Simulation summary

| compound | symmetry | functional | remark | result |
|---|---|---|---|---|
| RbUWO6 | Imma | r2SCAN+U shifted to the HSE06 gap | - | long-wavelength index of refraction 2.04; high-frequency dielectric constant ε∞ 4.15; refractive index n (λ = 589 nm) 2.11; static electronic birefringence 0.032; refractive-index anisotropy at 589 nm 0.031; E_onset (direct absorption, α = 1/μm) 4.05 eV |
| NaH3F4 | R-3c | DFT-r2SCAN | - | volume 9.9 A^3/atom |
| KCuCrF6 | P21/c | r2SCAN+U | - | energy above the convex hull 0.0 meV per atom; ρ 3.68 g cm⁻³ |
| RaNp2F11 | Ibam | r2SCAN+U | - | average volume of radium atoms by Bader partitioning 28.8 Å^3; average volume of neptunium atoms by Bader partitioning 15.4 Å^3; average volume of fluorine atoms by Bader partitioning 16.6 Å^3 |
| MnO(SO4) | C2/c | r2SCAN+U | - | maximum sphere-projected spin moment 2.27 μ_B; energy of the lowest competing magnetic order relative to the lowest altermagnetic order -1.3 meV per magnetic atom |
| CuHgTeCl | Pbam | r2SCAN+rVV10 | - | n(Te 5p) per atom summed over filled states 4.6; Te 5p-band center vs. VBM (occupied states) -3.40 eV; n(Cl 3p) per atom summed over filled states 5.7; Cl 3p-band center vs. VBM (occupied states) -3.63 eV |
| Ag8Zn3Ga2 | C2/m | DFT-r2SCAN | - | imaginary part of the interband dielectric function at 0.5 eV 109; imaginary part of the interband dielectric function at 0.75 eV 68; imaginary part of the interband dielectric function at 1 eV 52; imaginary part of the interband dielectric function at 1.25 eV 36; imaginary part of the interband dielectric function at 1.5 eV 26; imaginary part of the interband dielectric function at 2 eV 19 |
| MgMnVF6 | P42nm | r2SCAN+U shifted to the HSE06 gap | - | long-wavelength index of refraction 1.48; high-frequency dielectric constant ε∞ 2.20; refractive index n (λ = 589 nm) 1.49; static electronic birefringence 0.023; refractive-index anisotropy at 589 nm 0.024; reciprocal dispersive power 67 |
| La2Al2I | P63/mmc | r2SCAN+rVV10 | - | n(La 5d) per atom summed over filled states 2.3; mean energy of the filled lanthanum 5d states measured from the Fermi level -1.94 eV; n(La 4f) per atom summed over filled states 0.1; mean energy of the filled lanthanum 4f states measured from the Fermi level -1.89 eV; n(Al 3p) per atom summed over filled states 2.2; mean energy of the filled aluminum 3p states measured from the Fermi level -2.13 eV |
| SrRhAl4 | Pmma | DFT-r2SCAN | - | real part of the dielectric function at 633 nm 5.0; Im(ε) at 633 nm 27 |
| MgMoF6 | P-31c | r2SCAN+U | - | volume 12.7 A^3/atom |
| La9In4C | I4/m | DFT-r2SCAN | - | Bader partial charge averaged over La sites 1.06 e; Bader partial charge averaged over In sites -1.87 e; Bader partial charge averaged over C sites -2.00 e |
| HfAu3Al | Pm-3m | DFT-r2SCAN | - | volume 17.9 A^3/atom |
| TlCeI4 | C2/m | r2SCAN+rVV10 | - | enthalpy of formation -1.30 eV per atom |
| CaSn5 | P6/mmm | DFT-r2SCAN | - | electronic DOS at the Fermi energy 0.44 per eV per atom |
| Na3ErBr6 | C2 | r2SCAN+rVV10 | 4f levels left out | energy above the convex hull 3 meV per atom; ρ 4.00 g cm⁻³ |